Q: What does DFT-PBEsol give for hafnium vanadium sulfide (HfVS$_4$) (Pc)?
A: The net magnetic moment is 0.17 μB per atom.

Q: What does DFT-r2SCAN give for zirconium cobalt nickel silicide (Zr$_2$CoNi$_3$Si$_4$) (C222)?
A: The net magnetic moment is 0.14 μB per atom.